Within r²SCAN, monoclinic La3AsP in #12 is found to have an enthalpy of formation of -1.4 eV atom⁻¹.
Ba4ZnO5 in I4 was studied in LDA (remark: doubtful: it includes the strain energy of another functional's geometry), where its enthalpy of formation equals -2.5 eV atom⁻¹.
orthorhombic CaHfO3 (calcium hafnate) in #63 was studied in r²SCAN+D3(BJ), where its enthalpy of formation equals -3.6 eV atom⁻¹. As measured, CaHfO3 (Pnma) has a formation enthalpy of -433 kcal/mol (298 K).
Within TM, tetragonal Sb4Si3GeS4 in #121 (remark: doubtful: it includes the strain energy of another functional's geometry) is found to have an enthalpy of formation of 0.1 eV atom⁻¹.
Within MACE-MPA-0 (machine-learned potential), LaTaN2O in Fmm2 is found to have an enthalpy of formation of -2.0 eV atom⁻¹.
triclinic Ca6AlGa3As8 in #1 was studied in r²SCAN, where its enthalpy of formation equals -1.1 eV atom⁻¹.
Within PBEsol, tetragonal SrZn3In in #107 is found to have an enthalpy of formation of -0.2 eV atom⁻¹.
Ag4Cu4BiSb3 in P-43m was studied in MACE-MPA-0 (machine-learned potential), where its enthalpy of formation equals 0.1 eV atom⁻¹.
Within HSE06, tetragonal La5YAu4Zn2 in #107 is found to have an enthalpy of formation of -0.7 eV atom⁻¹.
FeIr2Cd3 in P4/mmm was studied in BLYP (remark: not the ground state; doubtful: it includes the strain energy of another functional's geometry), where its enthalpy of formation equals 0.3 eV atom⁻¹.
Within SOGGA, BiAuF6 in Fm-3m (remark: doubtful: a missing or small moment may come from starting with too little spin, or none) is found to have an enthalpy of formation of -1.6 eV atom⁻¹.
Within PET-OMAD-S (machine-learned potential), tetragonal HfTiAg in #129 is found to have an enthalpy of formation of -0.1 eV atom⁻¹.
Within PET-OMat-S (machine-learned potential), tetragonal HfZr3Ni2 in #99 is found to have an enthalpy of formation of -0.3 eV atom⁻¹.
Within r²SCAN, orthorhombic KLaSn2O6 in #44 is found to have an enthalpy of formation of -2.4 eV atom⁻¹.
Within r²SCAN, tetragonal Pd2AuIn in #123 is found to have an enthalpy of formation of -0.5 eV atom⁻¹.
monoclinic PbCO2Cl in #12 was studied in r²SCAN+rVV10, where its enthalpy of formation equals -1.4 eV atom⁻¹.
monoclinic ZrMoTi2Si4 in #6 was studied in HSE06 (remark: doubtful: it includes the strain energy of another functional's geometry), where its enthalpy of formation equals -0.7 eV atom⁻¹.
Within HSE06, monoclinic Al2In2PAs3 in #12 is found to have an enthalpy of formation of -0.2 eV atom⁻¹.
Within WC, tetragonal Cu2GaAl3 in #115 is found to have an enthalpy of formation of -0.2 eV atom⁻¹.
trigonal Ag3HF2 in #164 was studied in LAK (remark: doubtful: it includes the strain energy of another functional's geometry), where its enthalpy of formation equals -0.9 eV atom⁻¹.
Within r²SCAN, tetragonal Mg3Au2In in #123 is found to have an enthalpy of formation of -0.5 eV atom⁻¹.
tetragonal MnFe2ZnN in #123 was studied in N12, where its enthalpy of formation equals -0.2 eV atom⁻¹.
Ta2ZrAsP2 in Amm2 was studied in PET-MAD-S 1.6 (machine-learned potential), where its enthalpy of formation equals -1.0 eV atom⁻¹.
trigonal WTa2S5Te in #156 was studied in LDA, where its enthalpy of formation equals -1.0 eV atom⁻¹.